Simulation summary

| Formula | Space group | Case | experiment | Theory | Theoretical bandgap [eV] |
|---|---|---|---|---|---|
| Ta2C | I4/mcm | on the lattice of Ta2B | unstrained Ta2C (hexagonal L'3 type, P63/mmc): band gap = 0 eV (a metal, no gap) | HSE06 | 0.00 |
| C5H5FIN | P21/m | at 1.5 GPa | - | DD-RSH-CAM | 4.35 |